Calculated properties

At the PBEsol on r2SCAN geometries level, the recoil ejection of N from the surface of molybdenum (100) (clean starting surface, added nitrogen coverage 10.1 nm⁻²) (PKA: outermost N with 5 N–Mo bonds to the surface, direction: outward normal, cell: 0.79 nm², temperature: 0 K) (remark: the same calculation in r2SCAN missed its lab check on differences between elements' cohesive energies) shows an unrelaxed binding energy of N (cost of removal as a neutral atom, all atoms fixed) of 8.16 eV. According to RPBE on r2SCAN geometries, the recoil ejection of HCl from the surface of HCl-modified monoclinic HfO2(-111) (10.7 HCl/nm², starting from the bare surface) (1.31 nm² cell at 0 K, HCl (no covalent bonds to the surface, Cl 2.95 Å under the highest atom) kicked as a whole along the outward normal) (remark: not checked against measurements) has a ΔE for removal of neutral HCl to infinity (all atoms frozen) of 0.09 eV.